DFT results

PBEsol gives substitutional sulfur on the nitrogen site (site 3 of 5) in Ga2In3N5 (#160) (20% S doping) (remark: doubtful) a net spin magnetisation per cell of 0.281 μ_B and a maximum atom-resolved spin moment of 0.064 μ_B.

PBEsol predicts that Sc5N4 (R-3m) has a bulk modulus of 153 GPa.